When a Ga atom (bonded to 4 O; 3.91 Å from the defect) at an O vacancy holding two H (charge +2; as one H on metal and a hydroxyl; the missing O was bonded to 2 In, 1 Ga and 1 Zn; nearest metals Ga at 1.8 Å, In at 2.2 Å, Zn at 2.5 Å, In at 2.5 Å and In at 3.6 Å) in In-Ga-Zn oxide (amorphous, 2:3:1 metal atomic ratio) is calculated with LAK on r2SCAN geometries (remark: such values missed their lab check; a learned potential made the glass), the ⁷¹Ga C_Q is -20.1 MHz. When a Ga atom (bonded to 4 O at 1.84 to 1.89 Å) (the higher in coupling of 2 such) in amorphous In-Ga-Zn oxide (In:Ga:Zn = 2:1:3) (defect-free, quenched sample 2) is calculated with r2SCAN with semicore states (remark: such values missed their lab check; a learned potential made the glass), the ⁷¹Ga C_Q is 16.6 MHz. When a Ga atom (bonded to 4 O at 1.85 to 1.88 Å) (the higher in coupling of 2 such) in Ga2O3 in the amorphous phase (sample 4, generated by quenching, no defect introduced) is calculated with LAK on r2SCAN geometries (remark: such values missed their lab check; a learned potential made the glass), the ⁷¹Ga C_Q is 35.2 MHz. When a Ga atom (bonded to 4 O; 3.68 Å from the defect) at an O vacancy holding one H (charge +1; as H on metal; the missing O was bonded to 3 In; nearest metals In at 2.2 Å, In at 2.2 Å, In at 3.0 Å, Zn at 3.2 Å and In at 3.7 Å) in amorphous InGaZnO4 of low density (4.75 g/cm³) is calculated with LAK on r2SCAN geometries (remark: such values missed their lab check; a learned potential made the glass), the ⁷¹Ga C_Q is 19.5 MHz. We ran HSE06 on r2SCAN geometries on a Ga atom (bonded to 4 O at 1.80 to 1.89 Å) in amorphous In-Ga oxide (In:Ga = 1:5) (defect-free, quenched sample 2) (remark: such values missed their lab check; a learned potential made the glass) and found that its ⁷¹Ga C_Q is -18.6 MHz. When a Ga atom (bonded to 5 O at 1.87 to 2.14 Å) in In-Ga-Zn oxide (amorphous, 2:2:1 metal atomic ratio) (sample 6, generated by quenching, no defect introduced) is calculated with r²SCAN (remark: such values missed their lab check; a learned potential made the glass), the ⁷¹Ga C_Q is -11.2 MHz and the EFG asymmetry parameter η is 0.33. When a Ga atom (bonded to 5 O; to 6 O without the defect; 2.27 Å from the defect) at an O vacancy (charge +2; the missing O was bonded to 1 In and 2 Ga; nearest metals Ga at 2.1 Å, Ga at 2.3 Å, Ga at 2.5 Å, In at 2.9 Å and Ga at 2.9 Å) in In-Ga-Zn oxide (amorphous, 1:4:1 metal atomic ratio) is calculated with r²SCAN (remark: such values missed their lab check; a learned potential made the glass), the ⁷¹Ga C_Q is 7.9 MHz and the EFG asymmetry parameter η is 0.76. When a Ga atom (bonded to 6 O; 3.75 Å from the defect) at an O vacancy holding one H (charge +1; as H on metal; the missing O was bonded to 3 In and 1 Ga; nearest metals Ga at 1.8 Å, In at 2.3 Å, In at 2.4 Å, Ga at 3.2 Å and In at 3.3 Å) in amorphous In-Ga oxide (In:Ga = 1:1) is calculated with HSE06 on r2SCAN geometries (remark: such values missed their lab check; a learned potential made the glass), the ⁷¹Ga C_Q is -15.8 MHz. When a Ga atom (bonded to 4 O; 3.68 Å from the defect) at an O vacancy (charge +2; the missing O was bonded to 3 In; nearest metals In at 2.5 Å, In at 2.5 Å, In at 2.5 Å, In at 3.3 Å and Zn at 3.4 Å) in amorphous In-Ga-Zn oxide (In:Ga:Zn = 2:1:2) is calculated with r²SCAN (remark: such values missed their lab check; a learned potential made the glass; includes a lasting rearrangement of the glass), the ⁷¹Ga C_Q is -17.5 MHz and the EFG asymmetry parameter η is 0.52. When a Ga atom (bonded to 4 O at 1.81 to 1.88 Å) (the higher in coupling of 2 such) in In-Ga-Zn oxide (amorphous, 3:2:1 metal atomic ratio) (sample 2, generated by quenching, no defect introduced) is calculated with r²SCAN (remark: such values missed their lab check; a learned potential made the glass), the ⁷¹Ga C_Q is 28.0 MHz and the EFG asymmetry parameter η is 0.85. We ran r²SCAN on a Ga atom (bonded to 4 O; to 5 O without the defect; 3.59 Å from the defect) at an O vacancy (charge 0; the missing O was bonded to 3 Ga; nearest metals Ga at 1.4 Å, Ga at 1.7 Å, Ga at 1.9 Å, Zn at 3.5 Å and Zn at 3.5 Å) in In-Ga-Zn oxide (amorphous, 1:3:2 metal atomic ratio) (remark: such values missed their lab check; a learned potential made the glass) and found that its ⁷¹Ga C_Q is 24.1 MHz and its EFG asymmetry parameter η is 0.47. We ran HSE06 on r2SCAN geometries on a Ga atom (neighbours O at 1.81, 1.83 and 1.84 Å; H at 1.65 Å; nearest metal Zn at 2.91 Å; 1.65 Å from the defect) at an O vacancy holding one H (charge -1; as H on metal; the missing O was bonded to 1 In, 1 Ga and 2 Zn; nearest metals Zn at 2.0 Å, Ga at 2.0 Å, In at 2.1 Å, Zn at 2.3 Å and Zn at 3.4 Å) in In-Ga-Zn oxide (amorphous, 1:1:2 metal atomic ratio) (remark: such values missed their lab check; a learned potential made the glass; it may ionize in a larger cell; metals trap two of the electrons, and in HSE06 such forms are almost never as stable as charge +1; the sign means little, as η is near 1) and found that its ⁷¹Ga C_Q is 13.9 MHz and its EFG asymmetry parameter η is 0.99. We ran HSE06 on r2SCAN geometries on a Ga atom (bonded to 4 O; 3.77 Å from the defect) at interstitial H (charge -1; as H on metal; nearest metals Zn at 1.7 Å, Zn at 1.7 Å, In at 2.5 Å, Ga at 3.0 Å and Zn at 3.2 Å) in In-Ga-Zn oxide (amorphous, 2:1:1 metal atomic ratio) (remark: such values missed their lab check; a learned potential made the glass; usually not the lowest form at this charge) and found that its ⁷¹Ga C_Q is 23.2 MHz. We ran HSE06 on r2SCAN geometries on a Ga atom (bonded to 4 O at 1.84 to 1.87 Å) (the lower in coupling of 2 such) in amorphous gallium-zinc oxide (5:1 Ga:Zn) (sample 2, generated by quenching, no defect introduced) (remark: such values missed their lab check; a learned potential made the glass; the sign means little, as η is near 1) and found that its ⁷¹Ga C_Q is 11.5 MHz. We ran r2SCAN with semicore states on a Ga atom (bonded to 5 O at 1.84 to 2.32 Å) in In-Ga-Zn oxide (amorphous, 1:2:1 metal atomic ratio) (sample 4, generated by quenching, no defect introduced) (remark: such values missed their lab check; a learned potential made the glass) and found that its ⁷¹Ga C_Q is 27.2 MHz. We ran r²SCAN on a Ga atom (bonded to 4 O at 1.81 to 1.86 Å) in In-Ga-Zn oxide (amorphous, 4:2:3 metal atomic ratio) (sample 2, generated by quenching, no defect introduced) (remark: such values missed their lab check; a learned potential made the glass) and found that its ⁷¹Ga C_Q is -14.1 MHz and its EFG asymmetry parameter η is 0.76. We ran r²SCAN on a Ga atom (bonded to 5 O; 2.67 Å from the defect) at an O vacancy holding one H (charge +1; as H on metal; the missing O was bonded to 1 In and 2 Ga; nearest metals Ga at 2.1 Å, In at 2.3 Å, Ga at 2.7 Å, Ga at 3.3 Å and In at 3.5 Å) in amorphous indium-gallium oxide (3:1 In:Ga) (remark: such values missed their lab check; a learned potential made the glass) and found that its ⁷¹Ga C_Q is 33.9 MHz and its EFG asymmetry parameter η is 0.28. We ran HSE06 on r2SCAN geometries on a Ga atom (bonded to 4 O at 1.77 to 1.90 Å) in amorphous gallium-zinc oxide (1:1 Ga:Zn) (sample 2, generated by quenching, no defect introduced) (remark: such values missed their lab check; a learned potential made the glass) and found that its ⁷¹Ga C_Q is -17.7 MHz. We ran r²SCAN on a Ga atom (bonded to 4 O; 3.20 Å from the defect) at interstitial H (charge -1; as a hydroxyl; nearest metals Ga at 2.3 Å, Zn at 2.4 Å, Zn at 2.7 Å, Zn at 2.8 Å and In at 3.0 Å) in amorphous In-Ga-Zn oxide (In:Ga:Zn = 1:3:6) (remark: such values missed their lab check; a learned potential made the glass; metals trap two of the electrons, and in HSE06 such forms are almost never as stable as charge +1) and found that its ⁷¹Ga C_Q is 21.6 MHz and its EFG asymmetry parameter η is 0.52. When a Ga atom (bonded to 4 O; 3.26 Å from the defect) at an O vacancy holding one H (charge -1; as H on metal; the missing O was bonded to 4 In; nearest metals In at 2.0 Å, In at 2.1 Å, In at 2.2 Å, In at 2.8 Å and Ga at 3.3 Å) in amorphous indium-gallium oxide (1:2 In:Ga) is calculated with LAK on r2SCAN geometries (remark: such values missed their lab check; a learned potential made the glass; metals trap two of the electrons, and in HSE06 such forms are almost never as stable as charge +1), the ⁷¹Ga C_Q is 7.5 MHz. When a Ga atom (bonded to 4 O; 2.35 Å from the defect) at an O vacancy holding two H (charge +2; as one H on metal and a hydroxyl; the missing O was bonded to 3 In and 1 Ga; nearest metals Ga at 1.7 Å, In at 2.3 Å, In at 2.6 Å, In at 2.9 Å and In at 3.3 Å) in In-Ga-Zn oxide (amorphous, 3:1:1 metal atomic ratio) is calculated with r²SCAN (remark: such values missed their lab check; a learned potential made the glass), the ⁷¹Ga C_Q is 19.4 MHz and the EFG asymmetry parameter η is 0.39.